1. Co3 Ni1 [Pm-3m]: r2SCAN dip position in the reflection spectrum 470 nm, dip reflectance 55 %
2. Cu1 Mn1 S4 Tl2 [Fddd]: r2SCAN magnetic moment 0.0 Bohr magnetons per atom
3. TiNb4Mo [P-3m1]: r2SCAN unscreened Drude plasma energy 6.17 eV, energy of the lowest-lying plasmon 10.81 eV, plasmonic figure of merit −ε′/ε″ at 633 nm 0.21, solar-weighted absorptance of an optically thick sample 30 %, luminous transmittance of a 10 nm thick film 21 %, hyperbolic bandwidth 0.00 eV
4. vanadium diselenide (VSe2) [Fmm2]: r2SCAN+rVV10 hole effective mass along b 1.3 m_e, mh* (∥ a) 1.5 m_e, hole mass parallel to the c-axis 2.5 m_e